Calculated properties

We ran harmonic transition-state theory on optB88-vdW//rev-vdW-DF2 on the reaction Mo(CH2CHCH2)Cp(CO)2* → Mo(cyclo[CCHCHCHCH])(CH2CHCH2)(CO)2* + H* on Mo(110) (remark: the same calculation in rev-vdW-DF2 missed its lab check on barriers; it probably has a faster way to split) and found that its log10 of the forward rate coefficient in s⁻¹ at 200 °C is 3.2, its log10 of the forward rate coefficient in s⁻¹ at 300 °C is 4.9, its log10 of the forward rate coefficient in s⁻¹ at 400 °C is 6.0, its log₁₀(k_−1/s⁻¹), reverse step, per site with θ = 1 for each reacting adsorbate, T = 300 °C is -3.1 and its log10 of the probability of reaction per surface impingement from the gas at 300 °C is 0.0.